Calculated properties

BiGa3Se6 [Pm] was studied in r2SCAN+D3(BJ), where its formation enthalpy equals -0.54 eV per atom.
Within r2SCAN+D3(BJ)-ATM, TlAlPAs [R3m] is found to have a formation enthalpy of -0.22 eV per atom.
Within PET-OMAD-S (machine-learned potential), MoTa2W3 [Cmm2] is found to have a formation enthalpy of -0.02 eV per atom.
Within PET-MAD-S 1.6 (machine-learned potential), MgZn2WN4 [I-42m] is found to have a formation enthalpy of -0.66 eV per atom.
tetragonal zircon BVO [I41/amd] was studied in r2SCAN, where its formation enthalpy equals -2.15 eV per atom.
Within SevenNet-l3i5+D3(BJ) (machine-learned potential), Y2SeO5 [Aem2] is found to have a formation enthalpy of -2.61 eV per atom.
Within HSE06, Hf2V4CN5 [P3m1] (remark: doubtful: it includes the strain energy of another functional's geometry) is found to have a formation enthalpy of -1.09 eV per atom.
Measurements on LiSn (ζ) find a formation enthalpy of -70.2 kJ/mol. LiSn [P2/m] was studied in PBEsol+D3(BJ), where its formation enthalpy equals -0.46 eV per atom.
CsBeBr3 [C2/m] was studied in r2SCAN, where its formation enthalpy equals -1.69 eV per atom.
Within PBEsol, Ag2LaPtGa [I4mm] is found to have a formation enthalpy of -0.55 eV per atom.
AcCuF6 [C2/m] was studied in LDA (remark: doubtful: it includes the strain energy of another functional's geometry), where its formation enthalpy equals -3.00 eV per atom.
Within r2SCAN, Ga2AlSb3 [Cm] is found to have a formation enthalpy of -0.24 eV per atom.
Within SevenNet-0 (machine-learned potential), AlGa2PO7 [Cm] is found to have a formation enthalpy of -2.29 eV per atom.
CaYPt4Ga2 [P-6m2] was studied in PBEsol, where its formation enthalpy equals -0.91 eV per atom.
Within PET-OMAD-S (machine-learned potential), Ta2TiSiC4 [P3m1] is found to have a formation enthalpy of -0.03 eV per atom.
Mg3CdS4 [Cmmm] was studied in LDA (remark: doubtful: it includes the strain energy of another functional's geometry), where its formation enthalpy equals -1.33 eV per atom.
Ga3Al2As4Sb [R3m] was studied in TM (remark: doubtful: the cell isn't fully relaxed), where its formation enthalpy equals -0.28 eV per atom.
Within r2SCAN, Y3TaSe7 [Cmcm] is found to have a formation enthalpy of -1.63 eV per atom.
MgGa2S3Te [P1] was studied in LDA, where its formation enthalpy equals -0.84 eV per atom.
Within HSE06, Mg2NbZn3 [P4/mmm] is found to have a formation enthalpy of -0.04 eV per atom.
Mg2CdTeSe2 [P21] was studied in r2SCAN+D3(BJ)-ATM, where its formation enthalpy equals -1.09 eV per atom.
Within r2SCAN+D3(BJ), Rb2HfFBr5 [I4mm] is found to have a formation enthalpy of -2.32 eV per atom.
Within r2SCAN, CdHg2Zn2Te5 [R3m] is found to have a formation enthalpy of -0.39 eV per atom.
ZrPdSi [P-62m] was studied in PBEsol, where its formation enthalpy equals -1.04 eV per atom.
Sr2N2H [C2/c] was studied in PBEsol, where its formation enthalpy equals -0.64 eV per atom.
GaBr2I [P63/mmc] was studied in PBEsol, where its formation enthalpy equals -0.41 eV per atom.
Within HSE06, AuCNS [R3m] is found to have a formation enthalpy of 0.42 eV per atom.
Within PBEsol, ZrSn3S6Se2 [R-3m] is found to have a formation enthalpy of -0.65 eV per atom.
Mo3N [P-6m2] was studied in rVV10 (remark: doubtful: it includes the strain energy of another functional's geometry), where its formation enthalpy equals -0.07 eV per atom.
VWGe2Si2 [P4mm] was studied in WC (remark: doubtful: it includes the strain energy of another functional's geometry), where its formation enthalpy equals -0.28 eV per atom.
HfSH2 [Pmn21] was studied in TPSS (remark: doubtful: it includes the strain energy of another functional's geometry), where its formation enthalpy equals -0.93 eV per atom.
Mg5SSe4 [Immm] was studied in r2SCAN, where its formation enthalpy equals -1.50 eV per atom.